- Ga4Pt in Ccce, orthorhombic: rev-vdW-DF2 (remark: doubtful) D(E) averaged from about 0.2 eV below to about 0.2 eV above EF 0.354 states/eV per atom
- BiCu (10-10) surface in P6_3/mmc, hexagonal, 15.0 Å film: PBEsol D(E) averaged from about 0.2 eV below to about 0.2 eV above EF 0.329 states/eV per atom